Calculated properties

Within r²SCAN, trigonal calcium magnesium nitride (CaMg2N2) (P-3m1) (at 300 K) is found to have a lattice thermal conductivity (a) of 16 W/(m K), a lattice thermal conductivity (b) of 16 W/(m K) and a lattice thermal conductivity (c) of 13 W/(m K).
Within r²SCAN, KMnP (P4/nmm) (at 300 K) is found to have a lattice thermal conductivity of 7.8 W/(m K), an isotopically pure lattice thermal conductivity of 7.8 W/(m K), a lattice thermal conductivity in 100 nm grains of 5.0 W/(m K), a lattice thermal diffusivity of 4.6 mm²/s, an isochoric heat capacity of 1.70 MJ/(m³ K) and a heat capacity weighted anharmonic linewidth percent of frequency of 1.4.
Within r²SCAN+U, ZnNiO2 (R-3m) (at 300 K) is found to have a lattice thermal conductivity of 12 W/(m K), an isotopically pure lattice thermal conductivity of 12 W/(m K), a lattice thermal conductivity in 100 nm grains of 7.9 W/(m K), a lattice thermal diffusivity of 3.3 mm²/s, an isochoric heat capacity of 3.66 MJ/(m³ K) and a heat capacity weighted anharmonic linewidth percent of frequency of 3.5.
L21 Ni2TaGa (at 300 K) was studied in r²SCAN (remark: metallic, and in good metals electrons carry most of the heat; the lattice part leaves out scattering by electrons, so may be too high), where its lattice thermal conductivity equals 2.0 W/(m K), its isotopically pure lattice thermal conductivity equals 2.0 W/(m K), its lattice thermal conductivity in 100 nm grains equals 1.8 W/(m K), its lattice thermal diffusivity equals 0.66 mm²/s, its isochoric heat capacity equals 3.05 MJ/(m³ K) and its heat capacity weighted anharmonic linewidth percent of frequency equals 7.0.
rhombohedral MgIn2HfO6 (R3) (at 300 K) was studied in r²SCAN, where its lattice thermal conductivity equals 7.8 W/(m K), its isotopically pure lattice thermal conductivity equals 7.8 W/(m K), its lattice thermal conductivity in 100 nm grains equals 4.0 W/(m K), its lattice thermal diffusivity equals 2.9 mm²/s, its isochoric heat capacity equals 2.69 MJ/(m³ K) and its heat capacity weighted anharmonic linewidth percent of frequency equals 1.9.
Y2SeS2 (Immm) (at 300 K) was studied in r²SCAN+rVV10, where its lattice thermal conductivity equals 8.5 W/(m K), its isotopically pure lattice thermal conductivity equals 8.6 W/(m K), its lattice thermal conductivity in 100 nm grains equals 5.2 W/(m K), its lattice thermal diffusivity equals 6.0 mm²/s, its isochoric heat capacity equals 1.41 MJ/(m³ K) and its heat capacity weighted anharmonic linewidth percent of frequency equals 1.4.
rhombohedral Ba2SeS (R-3m) (at 600 K) was studied in r²SCAN+rVV10, where its lattice thermal conductivity (a) equals 2.4 W/(m K), its lattice thermal conductivity (b) equals 2.4 W/(m K) and its lattice thermal conductivity (c) equals 2.6 W/(m K).
double perovskite barium nickel tungstate (at 600 K) was studied in r²SCAN+U, where its lattice thermal conductivity equals 3.1 W/(m K), its isotopically pure lattice thermal conductivity equals 3.1 W/(m K), its lattice thermal conductivity in 100 nm grains equals 2.6 W/(m K), its lattice thermal diffusivity equals 1.1 mm²/s, its isochoric heat capacity equals 2.94 MJ/(m³ K) and its heat capacity weighted anharmonic linewidth percent of frequency equals 3.2.
Within r²SCAN, orthorhombic Cs3AuGe4 (Pmmn) (at 300 K) is found to have a lattice thermal conductivity of 0.41 W/(m K), an isotopically pure lattice thermal conductivity of 0.41 W/(m K), a lattice thermal conductivity in 100 nm grains of 0.34 W/(m K), a lattice thermal diffusivity of 0.37 mm²/s, an isochoric heat capacity of 1.10 MJ/(m³ K) and a heat capacity weighted anharmonic linewidth percent of frequency of 6.0.
monoclinic Ba6SbP3 (P2_1/m) (at 600 K) was studied in r²SCAN+rVV10, where its lattice thermal conductivity equals 0.64 W/(m K), its isotopically pure lattice thermal conductivity equals 0.64 W/(m K), its lattice thermal conductivity in 100 nm grains equals 0.57 W/(m K), its lattice thermal diffusivity equals 0.62 mm²/s, its isochoric heat capacity equals 1.03 MJ/(m³ K) and its heat capacity weighted anharmonic linewidth percent of frequency equals 6.3.
Within r²SCAN, Cu3(PO4)2 (P-1) (at 300 K) is found to have a lattice thermal conductivity (a) of 6.6 W/(m K), a lattice thermal conductivity (b) of 3.5 W/(m K) and a lattice thermal conductivity (c) of 6.4 W/(m K).
Within r²SCAN+U, BaW2O6 (C2/m) (at 600 K) is found to have a lattice thermal conductivity (a) of 2.2 W/(m K), a lattice thermal conductivity (b) of 2.3 W/(m K) and a lattice thermal conductivity (c) of 1.2 W/(m K).
tetragonal FeTiSbO6 (P4_2nm) (at 600 K) was studied in r²SCAN+U, where its lattice thermal conductivity (a) equals 6.5 W/(m K), its lattice thermal conductivity (b) equals 6.5 W/(m K) and its lattice thermal conductivity (c) equals 7.2 W/(m K).
orthorhombic SnGeSe2 (Pmn2_1) (at 600 K) was studied in r²SCAN+rVV10, where its lattice thermal conductivity (a) equals 2.0 W/(m K), its lattice thermal conductivity (b) equals 0.42 W/(m K) and its lattice thermal conductivity (c) equals 0.91 W/(m K).
ErCrTeO6 (P-31c) (at 600 K) was studied in r²SCAN+U, where its lattice thermal conductivity (a) equals 6.3 W/(m K), its lattice thermal conductivity (b) equals 6.3 W/(m K) and its lattice thermal conductivity (c) equals 5.3 W/(m K).
AgGaCr4Se8 (F-43m) (at 300 K) was studied in r²SCAN, where its lattice thermal conductivity equals 5.3 W/(m K), its isotopically pure lattice thermal conductivity equals 5.4 W/(m K), its lattice thermal conductivity in 100 nm grains equals 2.6 W/(m K), its lattice thermal diffusivity equals 3.0 mm²/s, its isochoric heat capacity equals 1.80 MJ/(m³ K) and its heat capacity weighted anharmonic linewidth percent of frequency equals 1.1.
Within r²SCAN+rVV10, tetragonal YBiOS2 (P4/nmm) (at 600 K) is found to have a lattice thermal conductivity of 2.4 W/(m K), an isotopically pure lattice thermal conductivity of 2.4 W/(m K), a lattice thermal conductivity in 100 nm grains of 2.2 W/(m K), a lattice thermal diffusivity of 1.3 mm²/s, an isochoric heat capacity of 1.89 MJ/(m³ K) and a heat capacity weighted anharmonic linewidth percent of frequency of 6.3.
trigonal BiFeSbO6 (P312) (at 600 K) was studied in r²SCAN+U (remark: metallic, and in good metals electrons carry most of the heat; the lattice part leaves out scattering by electrons, so may be too high), where its lattice thermal conductivity equals 2.6 W/(m K), its isotopically pure lattice thermal conductivity equals 2.6 W/(m K), its lattice thermal conductivity in 100 nm grains equals 2.2 W/(m K), its lattice thermal diffusivity equals 0.85 mm²/s, its isochoric heat capacity equals 3.10 MJ/(m³ K) and its heat capacity weighted anharmonic linewidth percent of frequency equals 4.3.
PuBr3-type neodymium(III) bromide (at 600 K) was studied in r²SCAN+rVV10, where its lattice thermal conductivity equals 1.0 W/(m K), its isotopically pure lattice thermal conductivity equals 1.1 W/(m K), its lattice thermal conductivity in 100 nm grains equals 0.91 W/(m K), its lattice thermal diffusivity equals 0.76 mm²/s, its isochoric heat capacity equals 1.38 MJ/(m³ K) and its heat capacity weighted anharmonic linewidth percent of frequency equals 5.1.
rhombohedral Sr4TeS3 (R-3m) (at 600 K) was studied in r²SCAN+rVV10, where its lattice thermal conductivity (a) equals 2.4 W/(m K), its lattice thermal conductivity (b) equals 2.4 W/(m K) and its lattice thermal conductivity (c) equals 2.3 W/(m K).
rhombohedral Ba3LaScS6 (R-3c) (at 600 K) was studied in r²SCAN+rVV10, where its lattice thermal conductivity (a) equals 0.99 W/(m K), its lattice thermal conductivity (b) equals 0.99 W/(m K) and its lattice thermal conductivity (c) equals 1.4 W/(m K).
tetragonal Mn2Ga5 (P4/mbm) (at 600 K) was studied in r²SCAN (remark: metallic, and in good metals electrons carry most of the heat; by PBEsol, their part is 21 W/(m K) at 300 K; the lattice part leaves out scattering by electrons, so may be too high), where its lattice thermal conductivity (a) equals 1.7 W/(m K), its lattice thermal conductivity (b) equals 1.7 W/(m K) and its lattice thermal conductivity (c) equals 4.1 W/(m K).
ZnNiF6 (R-3) (at 300 K) was studied in r²SCAN+U, where its lattice thermal conductivity (a) equals 5.7 W/(m K), its lattice thermal conductivity (b) equals 5.7 W/(m K) and its lattice thermal conductivity (c) equals 8.0 W/(m K).
tetragonal Zr2FePtBi2 (I-42d) (at 300 K) was studied in r²SCAN, where its lattice thermal conductivity (a) equals 7.0 W/(m K), its lattice thermal conductivity (b) equals 7.0 W/(m K) and its lattice thermal conductivity (c) equals 6.4 W/(m K).